crystal	symmetry	system	functional	theoretical E_gap [eV]	observed
δ-MoN	P6₃mc	uniaxial strain ∥ [0001]: +2.25%	PBE	0.00	unstrained MoN (hexagonal, ordered, P63mc): band gap = 0 eV (a metal, no gap)